According to B2GP-PLYP-D3(BJ)//ωB97X-D3(BJ), the gas-phase dissociative electron attachment e⁻ + ZrCl3(Me-amd) → ZrCl3⁻ + Me-amd (Me-amd: N,N'-dimethylacetamidinato) (remark: not checked against measurements; a ground state's spin is unsure; spin-contaminated) has a thermodynamic threshold (T = 0 K) of 3.71 eV. At the DLPNO-CCSD(T)/CBS//B3LYP-D4 plus ωB97M-V/SMD solvation level, the breaking of the P-O bond in PH(O)(OCH<sub>2</sub>CH<sub>3</sub>)-OCH<sub>2</sub>CH<sub>3</sub> with OH⁻ as the aqueous etching species (3 added explicit waters, c(etchant) = 1 mol/L, along the associative path) (remark: this method missed its lab check; the change with temperature is unreliable) shows a log₁₀(k<sub>TST</sub>/s⁻¹) per bond (80 °C, [etchant] = 1 M) of 0.7. At the rev-vdW-DF2 level, adsorbed SiIOCH(CH<sub>2</sub>N(CH<sub>3</sub>)<sub>2</sub>)(CH<sub>3</sub>) on the Si-terminated NiSi<sub>2</sub>(111) surface shows a d(O–Si) in the adsorbate of 1.67 Å and a d(Si–I) in the adsorbate of 2.66 Å. According to HSE06 on r²SCAN+rVV10 geometries, a free-standing HfO<sub>2</sub> slab (parent phase: tetragonal P42/nmc, orientation: (001), cation layers: 6) (indexing cell 3.6 Å × 3.6 Å × 5.2 Å, HCl uptake of 2 per 25 Å² per side) (remark: not checked against measurements; sensitive to the arrangement of H) has an absolute electrostatic potential energy difference between the vacuum regions on either side of the slab of 0.01 eV and a change in ionization potential relative to the bare film (from the bulk VBM, averaged over both surfaces) of 0.92 eV. According to rev-vdW-DF2, an adlayer of EtCp on Rh(211) (1.78 nm² cell) (remark: not checked against measurements) has an average formation energy per adsorbate at a coverage of 0.6 nm⁻², relative to gas-phase CH<sub>4</sub> and H<sub>2</sub> of 4.42 eV, an average formation energy per adsorbate at a coverage of 1.1 nm⁻², relative to gas-phase CH<sub>4</sub> and H<sub>2</sub> of 4.44 eV, an average formation energy per adsorbate at a coverage of 1.7 nm⁻², relative to gas-phase CH<sub>4</sub> and H<sub>2</sub> of 4.52 eV, an average formation energy per adsorbate at a coverage of 2.2 nm⁻², relative to gas-phase CH<sub>4</sub> and H<sub>2</sub> of 4.58 eV, an average formation energy per adsorbate at a coverage of 2.8 nm⁻², relative to gas-phase CH<sub>4</sub> and H<sub>2</sub> of 4.96 eV and an average formation energy per adsorbate at a coverage of 3.4 nm⁻², relative to gas-phase CH<sub>4</sub> and H<sub>2</sub> of 5.36 eV. At the r²SCAN level, Ge at the [-111] Σ13 (431) symmetric tilt grain boundary in bcc Mo (1 solute atom per 1.01 nm²) (remark: only its sign was checked against measurements) shows a Rice-Wang change in work of separation per solute atom, solute at its most stable site on either fracture surface (negative if embrittling) of -1.36 eV and a work of separation with solute minus that without, per area (solute at the most stable site of either fracture surface) of -0.22 J m-2. According to r²SCAN on r²SCAN+rVV10 geometries, a C atom (bonded to 3 H and C) of intact adsorbed RuCpEt(CO)2 on bare Ru(0001) (coverage 0.99 per nm²) (remark: at best metastable, as a reacted form is lower; the hole is probably overscreened in this small cell; a charge-transfer final state, so the main line may lie higher) has a Bader atomic charge q(C) in the core-hole final state, hole charge counted of -1.11 e and a Bader electrons gained by the adsorbate upon core-hole creation (overestimates the charge transfer) of 0.67. According to optB88-vdW//rev-vdW-DF2, the reaction W(C2H4)* → W* + C2H4* on W(110) (remark: the same calculation in rev-vdW-DF2 missed its lab check) has an intrinsic activation energy of the surface step, from the adsorbed reactant of 0.34 eV. According to B3LYP-D4/C-PCM with 12 explicit outer waters, aqueous [Ru(C6H5O7)(OH)(H2O)2]⁻ (octahedral, doublet, ligand bound by 1 alcohol O and 2 carboxyl O, protonated at carboxyl O; ligand, in any protonation state: citrate) has a mean bond length from Ru to the ligand's alcohol O of 1.977 Å, a d<sub>av</sub>(Ru–O_carboxyl) of 2.064 Å, a mean ruthenium–oxygen distance for coordinated OH⁻ of 1.986 Å, a mean bond length ⟨Ru–O<sub>w</sub>⟩ of 2.116 Å, a n<sub>HB</sub> donated to outer-shell waters of 4 and a no. of H-bonds accepted from outer H₂O of 7. At the transition-state theory on optB88-vdW//r²SCAN+rVV10 level, the reaction O-H* + TiBr4 → O-TiBr3* + HBr on amorphous SiO<sub>2</sub> surface bearing 4.1 OH groups per nm² (supercell area 1.45 nm², p<sub>gas</sub> = 10 Pa) (remark: r2SCAN+rVV10 missed its lab check on sticking probabilities; a higher saddle may lie on the way; a lower path may exist; one patch of a glass that a learned potential made; the adsorbed and transition states count from slightly different forms of the surface; the slab has a lower form) shows an activation energy of the reaction from the adsorbed state, from the local Arrhenius slope at 250 °C of 0.43 eV and a log10[k(250 °C)/s⁻¹] for the adsorbed precursor state reacting of 8.4. According to scalar-relativistic r²SCAN, a single gas-phase pair of neutral Ne and La atoms (lowest-energy state found, ratio of the interatomic potential to the unscreened nuclear repulsion) (remark: not checked against measurements; r2SCAN's free La atom has a configuration that isn't the lowest in CCSD(T)) has a screening function φ(1.5 Å) of 0.00243, a screening function φ(1.6 Å) of 0.00180, a screening function φ(1.8 Å) of 0.000968, a screening function φ(2 Å) of 0.000496, a screening function φ(2.2 Å) of 0.000241 and a screening function φ(2.4 Å) of 0.000119. At the optB88-vdW//r²SCAN+rVV10 level, the reaction N-H* + WF6 → N-WF5* + HF at a full inhibitor layer of acetic acid (bound by AcOH + NH2* → C2H3O2* + NH3; 4.3 per nm²) on amorphous Si3N4 with 4.3 NH2 and 4.3 NH per nm² (1.16 nm² cell) (remark: not checked against measurements; its edge-sharing tetrahedra may be unusually reactive; one patch of a glass that a learned potential made; the slab has a lower form) shows a ΔE‡ relative to the separated reactants of 0.71 eV, a transition-state energy relative to the adsorbed state of 1.28 eV, a ΔE‡ shift of the TS level by the inhibitor (inhibited − uninhibited, best site on each) of 1.20 eV, a reaction energy to the adsorbed products, relative to the separated reactants of -0.58 eV and a reaction energy to the fully separated products, referenced to the separated reactants of -0.09 eV. According to DD-RSH-CAM, interstitial N in Pb2ZrTiO6 (space group R3m) has a distance between N and its nearest neighbor O in the +3 charge state of 1.24 Å, a distance between N and its nearest neighbor O in the 0 charge state of 1.32 Å and a distance between N and its nearest neighbor O in the -1 charge state of 1.43 Å. At the PBEsol with a finer k-mesh on r²SCAN+rVV10 geometries level, a short-circuited ZrN(111)/HfO<sub>2</sub>(001)/ZrN(111) capacitor with a polar Pca2_1 film and Zr-terminated electrodes (monodomain film of 8 cation layers, rocksalt ZrN electrodes strained to the film lattice, sharp interfaces, P relative to cubic fluorite) (remark: the same calculation in HSE06 missed its lab check; the electrode is strained by up to 6.9%) shows an E<sub>C</sub> − E<sub>F</sub> at the interface that the polarisation points away from of 1.00 eV, an electron Schottky barrier height with polarization pointing toward the interface of 0.58 eV, a hole injection barrier at the electrode from which the polarization points away of 3.34 eV and a hole barrier height for polarization directed toward the interface of 3.77 eV. At the RPBE level, Ge at the coincidence interface of Cu(111) with β-Si3N4(0001) (one solute atom per 0.50 nm², matched at 9:1 surface cells, rotated by 0°, Si3N4 strained by -0.3% and -0.3%) (remark: the same calculation in r2SCAN missed its lab check; an idealized interface, with no sites tried inside the Si3N4; the conductor would break within itself first; the fracture surfaces are metastable; includes a transfer of charge that parted faces wouldn't have) shows a solute-induced change in the work of separation per solute atom in the Rice-Wang model, solute on the Si<sub>3</sub>N<sub>4</sub> side after fracture (negative = embrittling) of 0.08 eV. According to GGA-PBEsol, the band of the C-C stretch of CH bonded to two C and Hf (mixed with the bend of CH bonded to two C and Hf; the 2nd highest in wavenumber of 4 such; 2 modes per cell) at the reacting site after the step O-H* + Hf(MeCp)2Me(OMe) → O-Hf(MeCp)2(OMe)* + CH4 on hydroxylated α-Al2O3(0001), with 15.3 bridging OH per nm² (1.4 nm² cell) (remark: the product may have lower forms) has an average length of the stretching bonds of 1.417 Å. At the HSE06-D3(BJ)//r²SCAN+rVV10 level, the reaction AsH3(g) → AsH2* + H* (dissociative adsorption; AsH2 goes to the In atom and H to the P atom) at two top atoms that surface each other across a trough (bare In and bare P) on clean InP(110) surface (1.47 nm² surface cell) (remark: its k-points omit Γ, so the gap may be too wide) shows a calculated energy gap of the unreacted thin slab including surface states of 2.37 eV, a vacuum-referenced highest occupied level of the unreacted slab of -5.83 eV, an E<sub>LUMO</sub> − E<sub>vac</sub> of the slab before reaction of -3.46 eV, a calculated energy gap of the thin slab including surface states at the reaction's saddle point of 2.32 eV and a calculated post-reaction bandgap of the thin slab with surface states included and the products still adsorbed of 2.28 eV. At the GGA-PBEsol level, the coincidence interface of Al3Sc(111) with N-terminated WC-type TaN(0001) (matched at 1:4 surface cells, rotated by 0°, TaN strained by -1.6% and -1.6%) (remark: not checked against measurements; an idealized interface) shows a work of cleaving inside the Al<sub>3</sub>Sc, leaving its interfacial layer attached of 2.70 J m-2. According to HSE06-D3//r²SCAN+rVV10, N<sub>2</sub>H<sub>4</sub> adsorbed on H-terminated Ge(100)-(2×1) with one H per dimer atom (undissociated, 0.78 molecules/nm²) (remark: not checked against measurements) has an adsorption energy, defined as E(adsorbate/surface) − E(surface) − E(free adsorbate) of -0.33 eV. At the scalar-relativistic r²SCAN level, a single gas-phase pair of neutral Li and Y atoms (lowest electronic state found, relative to the separated-atom limit) (remark: not checked against measurements) shows a V(r = 2.4 Å) of -0.341 eV. At the GGA-PBEsol level, the (323) twin boundary in θ-CuAl2 (remark: not checked against measurements) shows a W<sub>sep</sub> of 2.37 J m-2. According to RPBE//r²SCAN+rVV10, the reaction Cl(g) → Cl(surface) on clean Ir(111) surface after uptake of 1.3 Cl atoms/nm² (surface unit cell of 0.76 nm²) (remark: r2SCAN+rVV10 missed its lab check) has a mean energy of reaction for building up this coverage from zero of -2.54 eV. At the DD-r²SCAN + one-dimensional multiphonon theory with HSE06 coupling level, N on O's site next to a vacancy of O in InGaZnO4 (space group P2/m) (with its cations ordered, on the O site with 2 Ga + 2 Zn neighbours at a mean 1.99 Å and the O site with 2 Ga + 2 Zn neighbours at a mean 1.99 Å, net spin 1 μB at charge +2 and 0 μB at charge +1, in a metastable form at charge +2) (remark: the pair isn't bound at some charges; other routes probably dominate; depends on where the coupling is taken; such values missed their lab check badly, and real capture can be far faster) shows a direct multiphonon electron capture cross-section at 300 K, charge state +2 of 1.7e-23 cm². At the HSE level, F-doped amorphous Ga-Zn-O (one F_O, Ga:Zn = 5:1) (at an O site with original Ga–O bond lengths of 1.87, 1.93 and 1.95 Å, E<sub>F</sub> at the CBM, referenced to ½F<sub>2</sub> and ½O<sub>2</sub>) (remark: a learned potential made the glass; not checked against measurements; one site in one model) shows an E<sub>form</sub>, charge state -1 of 0.12 eV. According to r²SCAN-D4/SMD//B3LYP-D4, HCl-induced rupture of the Zn–O bond of Zn(OH)(H<sub>2</sub>O)<sub>2</sub>–OGa(OH)<sub>2</sub>(H<sub>2</sub>O) in aqueous medium (cluster representing an oxide of In, Ga, Zn or Sn, like IGZO or ITO) (reactants plus 3 explicit H2O, preformed etchant complex conc. 1 M, incoming group attaches to the metal first) (remark: this method missed its lab check; includes the metal's uptake of water; the metal may hold too few waters; forms with a further bridge, which can be much lower, were left out) has a relative Gibbs energy of the pre-reactive complex (25 °C, separated reactants as zero) of -63.3 kJ mol⁻¹, an activation free energy from the separated reactants to the first transition state (Zn–Cl bond formation) at 25 °C of -47.7 kJ mol⁻¹, a ΔG(INT) relative to isolated reactants (bond unbroken, new metal-bound group other than H₂O, T = 25 °C) of -78.6 kJ mol⁻¹, a G<sub>rel</sub>(TS2) at 25 °C (Zn–O bond rupture, isolated reactants = 0) of -56.8 kJ mol⁻¹ and a free energy of the product complex with respect to the isolated reactants at 25 °C of -74.0 kJ mol⁻¹. At the rev-vdW-DF2 level, O at a subsurface interstitial site of Cu(111) (3 O* per cell, areal density 5.9 nm⁻², weakest-binding one moved to its minimum-energy site 2.15–4.3 Å under the surface, other O* staying adsorbed) (remark: this method missed its lab check on pure metals; metastable, as a structure with another adatom moved lies lower) shows an energy relative to the O adatom of 1.51 eV. At the HSE level, As<sub>i</sub> in zinc-blende GaP (space group F-43m) (each chemical potential set to the energy per atom of the pure element) (remark: a lower state may be missing; not checked against measurements) shows a defect formation enthalpy with the Fermi energy at midgap of 4.37 eV, a defect charge state q (E<sub>F</sub> at midgap) of 0.00 e, a charge-state 0 formation energy (E<sub>F</sub> at the VB maximum) of 4.37 eV and a charge-state -1 formation energy (E<sub>F</sub> at the VB maximum) of 5.72 eV. At the r²SCAN+rVV10 level, the etch step SF6(g) → 3 F (each on 1 Re) + SF3 (near the surface, with no covalent bond to it), where the SF3 is held as a cation (SF6 breaking its S-F bond) on clean (0001) surface of rhenium (surface unit cell of 1.05 nm²) shows a ZPE correction to E<sub>a</sub> (from the adsorbed state) of -0.12 eV, a ZPE(TS) − ZPE(separated reactants) of -0.12 eV, a ΔZPE_ads (before reaction) of 0 eV and a ZPE(product) − ZPE(separated reactants) of -0.17 eV. At the r²SCAN on r²SCAN+rVV10 geometries level, reacted SiHCl3 (split into Cl2Si (on Ru), H (on Ru) and Cl (on Al and Ru)) on RuAl(110) (clean surface) (surface coverage 1.00 nm⁻²) (remark: other products may be lower) shows a work function of the adsorbate-covered surface of 5.27 eV. At the RPBE on r²SCAN+rVV10 geometries level, Ag adatom on free-standing DV-graphene (remark: not checked against measurements; leaving the opening costs more) shows a permeation barrier across the sheet, referenced to the lowest-energy site of 1.43 eV. According to r²SCAN + SOC + Boltzmann transport, FeSi-type AlPd (remark: the same calculation in r2SCAN missed its lab check) has a resistivity due to electron-phonon scattering at 295 K of 13.4 μΩ cm, a resistivity due to electron-phonon scattering at 373 K of 17.5 μΩ cm and a resistivity due to electron-phonon scattering at 673 K of 32.3 μΩ cm. According to r²SCAN, an O atom (bonded to 2 In and 1 Ga; 3.66 Å from the defect) at an O vacancy (charge 0; the missing O was bonded to 3 In and 1 Ga; nearest metals Ga at 1.5 Å, In at 1.8 Å, In at 2.3 Å, In at 2.8 Å and In at 3.8 Å) in amorphous oxide with a metal composition of In:Ga:Zn = 4:1:1 (remark: such values missed their lab check; a learned potential made the glass) has a ¹⁷O quadrupole coupling constant (C_Q) of 4.81 MHz and a η (EFG) of 0.47.